V9Se8 (P1), Cl substituting for Se (site 2 of 8), 1 in 16 | r2SCAN meta-GGA | DOS near E_F (about ±0.4 eV): 0.588 states/eV per atom